DFT results

compound & system & functional & remark & oxygen 1s ionisation energy referred to the adsorbate-free surface's vacuum level after calibration against a single measured line [eV] & O 1s chemical shift referenced to the substrate's own O 1s line [eV] & initial-state contribution to the O 1s core-level shift relative to the substrate peak [eV] & final-state term of ΔE$_{B}$(O 1s) relative to the substrate peak [eV] \\
\hline
(101) face of alpha-cristobalite SiO$_{2}$ carrying 4.9 hydroxyls per square nanometre as single silanols & surface O atom (bonded to Si, and to Hf of the adsorbate; 0.1 Å above the adsorbate-free surface's top heavy atom) beside the adsorbed product of the step O-Hf(MeCp)2(OMe)* → O-HfH(MeCp)2* + H2C=O (earlier: Hf(MeCp)2Me(OMe) binds at O-H and loses Me as CH4), at a coverage of 0.61/nm² & r²SCAN ΔSCF on r²SCAN+rVV10 geometries & its lab check passed, but had no case like this; the product may have lower forms & 536.54 & -1.44 & -0.67 & -0.77 \\
clean m-HfO$_{2}$($\bar{1}$11) & O atom (bonded to H and C, and to Hf of the surface; donating an H bond to O) of intact adsorbed EtOH, at a coverage of 0.76/nm² & r²SCAN ΔSCF on r²SCAN+rVV10 geometries & its lab check passed, but had no case like this & 537.75 & 2.27 & 1.09 & 1.18 \\